At the r2SCAN level, an O atom (bonded to 1 In, 1 Ga and 1 Zn; 3.71 Å from the defect) at an O vacancy (charge 0; the missing O was bonded to 3 In; nearest metals In at 1.7 Å, In at 2.1 Å, In at 2.4 Å, Ga at 2.9 Å and Ga at 3.5 Å) in a-InGaZnO<sub>4</sub> model prepared by cooling at 3 K/ps (remark: not checked against measurements; a learned potential made the glass; with the core hole its sign may differ) shows an O 1s BE shift (initial state only) vs. mean O BE of the defect-free film of -0.44 eV and an initial-state O 1s core-level shift (CLS) from the same atom's binding energy in the pristine structure of 0.12 eV.